Compound, Space group, Functional, Remark, Lowest plasmon energy (best-conducting or mean polarization) [eV]
L21 Ni2HfSn, -, "r2SCAN, for the best-conducting or the mean polarisation", above a zero of ε1 at 0.76 eV that is too damped to count, 17.81
NbTeSe, P63mc, "r2SCAN, for the best-conducting or the mean polarisation", above a zero of ε1 at 0.74 eV that is too damped to count, 19.84
Ba4Sn2Bi5, P2/m, "r2SCAN+rVV10, for the best-conducting or the mean polarisation", -, 10.43
NbFeSi, Pnma, "r2SCAN+rVV10, for the best-conducting or the mean polarisation", above a zero of ε1 at 0.45 eV that is too damped to count, 20.61
HoMn2Ge2, I4/mmm, "r2SCAN, for the best-conducting or the mean polarisation", above a zero of ε1 at 0.66 eV that is too damped to count, 16.49
Sc7Pd2Te2, Imm2, "r2SCAN, for the best-conducting or the mean polarisation", above a zero of ε1 at 0.83 eV that is too damped to count, 14.38
MnCo2Ga4, P4/mmm, "r2SCAN, for the best-conducting or the mean polarisation", above a zero of ε1 at 0.32 eV that is too damped to count, 15.90
Ti2SnN, P63/mmc, "r2SCAN, for the best-conducting or the mean polarisation", above a zero of ε1 at 2.84 eV that is too damped to count, 15.48
LaSnO, P4/nmm, "r2SCAN, for the best-conducting or the mean polarisation", above a zero of ε1 at 1.10 eV that is too damped to count, 13.22
Sc3NbO, Pm-3m, "r2SCAN, for the best-conducting or the mean polarisation", above a zero of ε1 at 1.34 eV that is too damped to count, 8.60
Hf2ZnN, P63/mmc, "r2SCAN, for the best-conducting or the mean polarisation", above a zero of ε1 at 0.91 eV that is too damped to count, 15.54
double perovskite Sr2CoOsO6, I4/m, "r2SCAN, for the best-conducting or the mean polarisation", -, 1.16
Al11S16, P-4m2, "r2SCAN, for the best-conducting or the mean polarisation", -, 1.06
YAgAl2, R-3m, "r2SCAN, for the best-conducting or the mean polarisation", above a zero of ε1 at 1.39 eV that is too damped to count, 13.50
Pr2AgSi3, Imm2, "r2SCAN, for the best-conducting or the mean polarisation", above a zero of ε1 at 0.82 eV that is too damped to count, 13.93
Co2Al, P-3m1, "r2SCAN, for the best-conducting or the mean polarisation", above a zero of ε1 at 1.01 eV that is too damped to count, 18.00